DFT results

With r2SCAN+D3(BJ), we obtain for SnSSe in C2/m a mean distance from the Sn site to its 6 nearest neighbours of 2.641 Å.

With PBEsol, we obtain for ordered Ge0.25Sn0.75O2 in P2/m a mean distance from the Sn site to its 6 nearest neighbours of 2.061 Å.